DFT results

Task: estimate the DFT (LDA) result for a substitutional hafnium impurity at the zirconium site (Hf_Zr) in ZrTiAu6 in C2/m (1 in every 4 substituted).
Answer: DOS near E_F (about ±0.4 eV) 0.628 states/eV per atom

Q: What does r²SCAN+D3(BJ) give for Hf4SSe4Te3 in P1?
A: The DOS near E_F (about ±0.4 eV) is 0.172 states/eV per atom.

Task: estimate the SOGGA11 result for Sc2PSb in C2/m.
Answer: average volume per atom 22.6 Å^3/atom

Q: What does DFT-r2SCAN give for a substitutional gallium impurity at the tin site (Ga_Sn) (next to 4 Si) in SnGe2Si4 in Cm (1 in every 6 substituted)?
A: The lattice parameter along the a axis is 6.895 angstrom, the cell parameter along the b axis is 3.984 angstrom, the unit-cell parameter c is 23.04 angstrom, the mean dopant–neighbour distance over the 4 closest atoms is 2.388 angstrom and the per-atom volume change ΔV/V_0 is -1.286 %.

Q: What does DFT-PBEsol give for Ti3RePd10Cu2 in Pmmm?
A: The theoretical VBM–CBM gap is 0.00 eV.

Task: estimate the GW (G0W0@r²SCAN) result for a nanosheet of magnesium diiodide (MgI2) in P3m1 (N = 4 layers).
Answer: theoretical direct band gap 6.154 eV

Q: What does DFT-r2SCAN give for Ca2CuF8 (100) in C2/m (4.4 Å thick film)?
A: The net magnetization is 0.09 μ_B/atom.

Task: estimate the DFT-r2SCAN result for a substitutional mercury impurity at the gallium site (Hg_Ga) (next to 5 Ga, 1 Sn and 6 Ti) in Ti4Ga5Sn in P4/m (1 in every 15 substituted).
Answer: DOS near E_F (about ±0.4 eV) 0.507 states/eV per atom

Task: estimate the HISS result for FeCoHfSi2 in I-4m2.
Answer: DOS near E_F (about ±0.4 eV) 0.248 states/eV per atom

Q: What does DFT-PBEsol give for a (001)-cut slab of Fe4Co3 (film thickness ~10 Å, {100}-oriented with respect to the parent cubic axes)?
A: The DOS near E_F (about ±0.2 eV) is 1.101 states/eV per atom, the spin polarization near E_F is -72.58 % and the largest atomic spin magnetic moment is 2.953 μB.

Q: What does DFT-r2SCAN give for K2TeIBr3 in Fmm2?
A: The bulk modulus B is 11 GPa.

Task: estimate the DFT-r2SCAN result for the (11-20) surface of BaPdInGa in R3m (8.9 Å film).
Answer: work function φ 3.16 eV

Q: What does DFT-PBEsol give for Zr2TiSi2 (100) in P4/mbm (10.2 Å thick film)?
A: The DOS near E_F (about ±0.2 eV) is 1.108 states/eV per atom.

Task: estimate the DFT-PBEsol result for USbS in P4/nmm.
Answer: net magnetization 0.84 μ_B/atom

Task: estimate the DFT-r2SCAN result for Ti2Pt9Ge in P4/mmm.
Answer: lattice parameter along the a axis 3.920 angstrom and unit-cell parameter c 11.81 angstrom

Task: estimate the DFT-HSE06 result for tetragonal molybdenum(IV) oxide (110) (6.5 Å thick film).
Answer: theoretical VBM–CBM gap 0.00 eV

Task: estimate the r²SCAN+D3(BJ) result for a neutral missing niobium atom (Va_Nb) (site 3 of 5) in Nb14VPt in P4/mmm (vs. pure elements, 32 atoms/cell).
Answer: ΔE_f 2.21 eV

Task: estimate the DFT-HSE06 result for YTi2Rh2 (100) in I4/mmm (4.2 Å thick film) (remark: doubtful: it includes the strain energy of another functional's geometry).
Answer: surface energy per unit area 1.71 J m⁻²

Q: What does SG4 give for a (100)-cut slab of YZnSn2 (~9 Å thick, outermost Sn replaced by In)?
A: The work function φ is 3.96 eV.

Q: What does DFT-r2SCAN give for Nb4W3Mo2 (10-10) in P-3m1 (7.8 Å thick film) (remark: doubtful)?
A: The DOS near E_F (about ±0.2 eV) is 0.875 states/eV per atom.

Task: estimate the r²SCAN+rVV10 result for Co2Cu2In2BiSb in Pm.
Answer: theoretical VBM–CBM gap 0.00 eV

Q: What does HSE06@PBE give for Zn3S2Se in P3m1?
A: The theoretical direct band gap is 2.623 eV.

Task: estimate the DFT-r2SCAN result for Ag2GeSeTe2 in Cm.
Answer: lattice parameter along the a axis 7.534 angstrom, cell parameter along the b axis 13.25 angstrom and unit-cell parameter c 7.069 angstrom

Q: What does DFT-r2SCAN give for a substitutional silicon impurity at the indium site (Si_In) (site 3 of 4) in In4AlP4As in Imm2 (1 in every 20 substituted)?
A: The lattice parameter along the a axis is 4.116 angstrom, the cell parameter along the b axis is 4.131 angstrom, the unit-cell parameter c is 29.28 angstrom, the mean dopant–neighbour distance over the 4 closest atoms is 2.300 angstrom and the per-atom volume change ΔV/V_0 is -0.900 %.

Task: estimate the DFT-r2SCAN result for a neutral missing titanium atom (V_Ti) (site 1 of 3) in ZrTi3Pt4Si4 in Pm (24-atom host supercell).
Answer: avg. 1NN radial relaxation around the defect (+ outward, − inward) -0.013 angstrom and maximum change in position of a host atom 0.114 angstrom

Task: estimate the r²SCAN+SOC result for the (0001) surface of Pt3Te8 in R-3 (7.2 Å film).
Answer: DOS near E_F (about ±0.2 eV) 0.399 states/eV per atom

Q: What does DFT-PBEsol give for CoCuO3 in R-3?
A: The lattice parameter along the a axis is 4.826 angstrom, the unit-cell parameter c is 13.28 angstrom, the density is 6.342 g/cm³, the mean NN distance is 1.869 angstrom and the smallest interatomic separation is 1.850 angstrom.

Q: What does DFT-PBEsol give for a substitutional germanium impurity at the silicon site (Ge_Si) in HfTa2WSi2 in Fmm2 (1 in every 12 substituted)?
A: The ΔE_sub is 0.77 eV.

Task: estimate the DFT-HSE06 result for Co2AlSi (110) in P4/mmm (11.4 Å thick film) (remark: doubtful: it includes the strain energy of another functional's geometry).
Answer: surface energy per unit area 2.14 J m⁻²

Task: estimate the DFT-HSE06 result for a substitutional bismuth impurity at the platinum site (Bi_Pt) (next to 3 Se and 3 Te) in a sheet of Pt3Se4Te2 (1 in every 9 substituted) (remark: doubtful).
Answer: E_vac − E_CBM 4.55 eV

Task: estimate the DFT-r2SCAN result for CaAu2In in P6_3/mmc.
Answer: formation energy per atom -0.68 eV/atom

Q: What does MACE-MPA-0 (machine-learned potential) give for a neutral hydrogen interstitial (H_i) in RuAgO3 in Pmmm (vs. pure elements, 30 atoms/cell)?
A: The ΔE_f is -0.51 eV.